Calculated properties

α-cristobalite SiO2(101) with 4.9 single silanols per nm², etch step (*O)2HfF2 + HF(g) → (*O)HfF3 + *OH (HF breaking the Hf-O back bond; once the site has reacted with 1 HF; Hf in place of the reacting Si atom; the site also has a dative bond to *OH), 1.63 nm² cell
functional: RPBE//r2SCAN+rVV10
remark: not checked against measurements; other bonds change too
reaction energy at the most favourable site found (product relative to separated reactants): -0.47 eV

N₂_ad → 2 N_ad on Ru(10-15)
functional: rev-vdW-DF2
remark: not checked against measurements
reaction energy at infinite separation of the adsorbed species: -1.24 eV

bare Mo(110), reaction Si(nPr)Cl3 → SiC3H7* + Cl* + Cl* + Cl* (in which further bonds part too; Si(nPr)Cl3 = trichloro(propyl)silane), 1.12 nm² cell
functional: RPBE//r2SCAN+rVV10
remark: not checked against measurements; other bonds change too
adsorbed-product state energy with respect to the isolated reactants (with annealing of the surface): -3.66 eV

dissociation step *CCHCHCCCHC → *CHCHCCCHC + *C on the (211) facet of Ir
functional: RPBE//rev-vdW-DF2
remark: not checked against measurements
reaction energy at infinite separation of the adsorbed species: -0.21 eV

BF* + H* → HF* + B* on W(110)
functional: r2SCAN+rVV10//rev-vdW-DF2
remark: not checked against measurements
reaction energy at infinite separation of the adsorbed species: 2.09 eV

otherwise H-covered Si(001)-2×1, strained by −1.5% in its plane, reaction Cl* + H* → HCl(g) (recombinative desorption) at the two atoms of one dimer (Si-Cl and Si-H), 2.29 nm² cell
functional: HSE06-D3(BJ)//r2SCAN+rVV10
remark: not checked against measurements
reaction energy with products at infinite separation: 3.03 eV
reaction energy to the adsorbed products, before desorption: 2.71 eV
desorption energy of the volatile product: 0.32 eV

elementary step Al(CH₃)Cl₂* + * → AlCl₂* + CH₃* on Al-terminated Al₃Ti(110)
functional: optB88-vdW//rev-vdW-DF2
remark: this method puts whole depositions too far uphill
reaction energy at infinite separation of the adsorbed species: 0.38 eV

chlorine transfer from adsorbed SiBrCl₂ to the Si-terminated TiSi(210) surface (b < c < a setting) to form adsorbed SiBrCl
functional: optB88-vdW//rev-vdW-DF2
remark: not checked against measurements
reaction energy at infinite separation of the adsorbed species: -0.16 eV

reaction Ti(Cp)* → Ti* + (Cp)* on Al-terminated γ-TiAl(110)
functional: optB88-vdW//rev-vdW-DF2
remark: this method puts whole depositions too far uphill
reaction energy at infinite separation of the adsorbed species: 2.08 eV

hydroxylated h-La₂O₃(0001) with 10.0 OH nm⁻², reaction OH* + BuSH → SBu* + H2O (BuSH = butanethiol), cell footprint 1.20 nm²
functional: r2SCAN+rVV10
remark: not checked against measurements; the slab has a lower form; the surface has many forms, and lower ones may exist
reaction energy to the adsorbed products, relative to the separated reactants: -1.11 eV
reaction energy between isolated reactants and isolated products: -0.30 eV
ΔE_des (gaseous product): 0.81 eV